First-principles data

## YSc5N6 in No. 12
r2SCAN results
elastic constant (C44): 151 GPa
elastic constant (C55): 152 GPa
elastic constant (C66): 156 GPa
elastic constant (C15): 9.6 GPa
elastic constant (C25): -11.8 GPa
elastic constant (C35): -0.4 GPa